First-principles data

| compound | symmetry | system | functional | remark | result | experiment |
|---|---|---|---|---|---|---|
| SnAu2Ag2GeO4 | No. 2 | m/n superlattice, m = 2, n = 2 | r²SCAN | doubtful | harmonic mean of the directional hole effective masses 0.493 m_e | - |
| MgCaRbCsSb2 | No. 25 | m/n superlattice, m = 1, n = 1 | revTPSS | doubtful | harmonic mean of the directional hole effective masses 0.819 m_e | - |
| Si2Ge2N4SO | No. 8 | m/n superlattice, m = 2, n = 2 | MGGAC | - | harmonic mean of the directional hole effective masses 1.948 m_e | - |
| KCsCAs2 | No. 8 | m/n superlattice, m = 3, n = 3 | HSE06 | - | harmonic mean of the directional hole effective masses 1.128 m_e | - |
| ferroelectric lithium tantalate | No. 161 | - | WC | doubtful | harmonic mean of the directional hole effective masses 1.880 m_e | - |
| Na4SiGeO6 | No. 8 | m/n superlattice, m = 1, n = 1 | PBEsol+D3 | - | harmonic mean of the directional hole effective masses 3.756 m_e | - |
| Y4C2SeS | R3m | 1 + 1 superlattice | r²SCAN | doubtful | harmonic mean of the directional hole effective masses 0.666 m_e | - |
| NaSrSb | F-43m | - | TASK | doubtful | harmonic mean of the directional hole effective masses 3.461 m_e | - |
| ZnCaP | No. 12 | - | PBEsol | - | harmonic mean of the directional hole effective masses 1.102 m_e; Hill-averaged shear modulus GH 31.65 GPa; aggregate Young's modulus Y (VRH) 81.39 GPa; optical transition energy (median) 3.242 eV; isotropic Poisson ratio (VRH) 0.286; speed of sound (longitudinal, polycrystalline) 5.358 km s⁻¹ | - |
| BiCs2SbS4 | No. 160 | m/n superlattice, m = 1, n = 1 | HSE06 | - | harmonic mean of the directional hole effective masses 1.705 m_e | - |
| chalcopyrite zinc silicon arsenide | - | - | HLE17 | - | harmonic mean of the directional hole effective masses 0.203 m_e | - |
| B1 strontium oxide | - | - | r²SCAN | - | harmonic mean of the directional hole effective masses 0.884 m_e; Hill-averaged shear modulus GH 59.96 GPa; aggregate Young's modulus Y (VRH) 148.2 GPa; stiffness matrix element C11 185.1 GPa; stiffness matrix element C12 47.95 GPa; stiffness matrix element C44 54.83 GPa | shear modulus 58.1 GPa (298 K), Young's modulus 146.9 GPa (240 K, Hill average of single-crystal elastic constants), C11 170 GPa (rocksalt), C12 43.5 GPa (rock salt, single crystal), C44 56 GPa (NaCl type, single crystal, 298 K) |
| Ge4N4SO | No. 8 | - | r²SCAN | - | harmonic mean of the directional hole effective masses 2.082 m_e | - |
| Sn2In2SrBaH2 | No. 7 | m/n superlattice, m = 2, n = 2 | r²SCAN | - | harmonic mean of the directional hole effective masses 0.085 m_e | - |
| Ba2Sr2SbBiO | No. 8 | m/n superlattice, m = 2, n = 2 | vdW-DF-cx | - | harmonic mean of the directional hole effective masses 0.270 m_e | - |
| Zn2TaN3 | Cmc21 | - | PBEsol | - | harmonic mean of the directional hole effective masses 1.349 m_e | - |
| Cu3KCs2AsP | No. 160 | - | LDA | - | harmonic mean of the directional hole effective masses 1.114 m_e | - |
| SnZnAsP | No. 24 | m/n superlattice, m = 1, n = 1 | mBEEF | - | harmonic mean of the directional hole effective masses 0.147 m_e | - |
| BaSrGaNbO6 | R-3m | 2 + 2 superlattice | r2SCAN+rVV10 | doubtful | harmonic mean of the directional hole effective masses 1.270 m_e | - |
| BiKSTe | No. 11 | - | r²SCAN | - | harmonic mean of the directional hole effective masses 0.925 m_e | - |
| SnGeS2 | No. 14 | m/n superlattice, m = 2, n = 2 | r2SCAN+rVV10 | doubtful | harmonic mean of the directional hole effective masses 0.296 m_e | - |
| AgLi3H4S4 | No. 3 | - | LMBJ | - | harmonic mean of the directional hole effective masses 1.732 m_e | - |
| AlKSb | No. 12 | - | r²SCAN | - | harmonic mean of the directional hole effective masses 0.465 m_e | - |
| InZnAsSe | No. 160 | - | EV93 | - | harmonic mean of the directional hole effective masses 0.161 m_e | - |
| CsSbTe2 | No. 160 | - | HSE06 | doubtful | harmonic mean of the directional hole effective masses 1.329 m_e | - |
| Na2SrCaSb2 | P-4m2 | 1 + 1 superlattice | r²SCAN | doubtful | harmonic mean of the directional hole effective masses 3.516 m_e | - |
| AuCsTe | No. 63 | - | r²SCAN | - | harmonic mean of the directional hole effective masses 0.684 m_e | - |
| Mg2SrBaP2H2 | No. 156 | m/n superlattice, m = 1, n = 1 | HSE06 | - | harmonic mean of the directional hole effective masses 0.559 m_e | - |
| Li3AgH4Se4 | P2 | - | optB88-vdW | - | harmonic mean of the directional hole effective masses 0.746 m_e | - |
| AgYTe2 | No. 164 | - | TASK | - | harmonic mean of the directional hole effective masses 0.289 m_e | - |
| Cd2SiGeN4 | No. 17 | m/n superlattice, m = 2, n = 2 | PBEsol | doubtful | harmonic mean of the directional hole effective masses 1.062 m_e | - |
| Zn4S2TeSe | No. 17 | m/n superlattice, m = 2, n = 2 | SCAN+rVV10 | - | harmonic mean of the directional hole effective masses 0.336 m_e | - |